With r2SCAN+rVV10, we obtain for monoclinic Zr2MnIn2S6 (space group C2/m) (remark: not the ground state) a highest spin moment of any atom of 4.434 Bohr magnetons.

Calculations on a (10-10) slab of AlCrTaC (thickness ≈ 8 Å, indices referred to the ordered cell, Zr substituted for the outermost Al) with PBEsol (remark: doubtful) yield a highest spin moment of any atom of 2.041 Bohr magnetons.

Calculations on the (0001) facet of hexagonal neptunium trichloride (NpCl3) (space group P63/m) (thickness t = 8.4 Å) with HSEsol yield a highest spin moment of any atom of 3.927 Bohr magnetons.

With r2SCAN+D3(BJ)-ATM, we obtain for triclinic V4MgO10 (space group P-1) a highest spin moment of any atom of 0.773 Bohr magnetons.